Simulation summary

* CsB2VO6 (Pmn21, #31): PBE+U largest spin moment on one atom 0.000 μB
* La2RuAlO6 (lanthanum ruthenium aluminum oxide) (P4/mmm, #123), at p = 5 GPa: PBEsol (remark: doubtful) largest spin moment on one atom 0.065 μB
* CoTiO2Br2, 2D form, uniaxial ΔL/L0 = -1% along the in-plane direction orthogonal to a shortest lattice vector: PBEsol largest spin moment on one atom 2.401 μB, energy relative to the unstrained cell 0.752 meV/atom, uniaxial stress, positive in tension -1.218 N/m
* Mn5Cu4As4 (manganese copper arsenide) (C2/m, #12): PBE largest spin moment on one atom 3.310 μB
* Li3Ni4NbO8 (lithium nickel niobium oxide) (C2/m, #12), ↑↓↑↓ spin stacking of (110) planes: PBE largest spin moment on one atom 1.520 μB, energy relative to the ferromagnetic start -134.3 meV per Ni atom
* CrOCl, sheet: BLYP largest spin moment on one atom 2.833 μB
* FeCr2O4 (iron chromium oxide) (Fd-3m, #227), (001) in-plane biaxial strain of +2%: PBEsol largest spin moment on one atom 3.050 μB, energy relative to the unstrained cell 6.164 meV/atom, mean in-plane stress, positive in tension 4.785 GPa
* Fe2SSe (P21/m), -3% uniaxial strain along [100], other dimensions held: PBE largest spin moment on one atom 2.576 μB, energy relative to the unstrained cell 5.654 meV/atom, uniaxial stress, positive in tension -3.893 GPa
* Cd2MnO4 (cadmium manganese oxide) (Fmmm, #69), at p = 5 GPa: revPBE largest spin moment on one atom 2.202 μB
* HgMnTe2 (R3m): rSCAN (remark: not the ground state) largest spin moment on one atom 4.327 μB
* NaCo5O3F5 (Cm, #8), -1.5% axial strain in the [010] direction: PBE (remark: not the ground state) largest spin moment on one atom 2.477 μB, energy relative to the unstrained cell 0.725 meV/atom, uniaxial stress, positive in tension -1.302 GPa
* tetragonal perovskite PbVO3, (001) in-plane biaxial strain of +2.25%: PBE largest spin moment on one atom 0.928 μB